First-principles data

According to r2SCAN, BRh6Ti2 (Fm-3m, cubic) has a magnetization M of 0.00 μB/atom.